Computed values

When Cs2LiP2Y (P-4m2, #115) is calculated with r2SCAN, the V/N is 31.0 A^3/atom.
We ran r2SCAN on O6Sr2TiZr (I4/m, #87) and found that its V/N is 12.9 A^3/atom.
When CoO6RuSb (P42nm, #102) is calculated with r2SCAN+U, the V/N is 10.9 A^3/atom.
We ran r2SCAN on AsBiS2Te (P21/c, #14) and found that its V/N is 28.6 A^3/atom.